| Crystal | Space group | System | Theory | Result |
|---|---|---|---|---|
| trigonal SnGe2SeTe2 (11-20) surface | P3m1, No. 156 | 6.2 Å film | LDA | mean distance to the nearest neighbour 2.631 Å; distance between the film's outermost nuclei 4.127 Å; shortest distance between two atoms 2.543 Å |
| rhombohedral WTiC2 (tungsten titanium carbide) | R-3m, No. 166 | - | PBEsol | density of states within about 0.2 eV of the Fermi level 0.306 states/eV per atom; mean Fermi velocity 6.115 10⁵ m/s |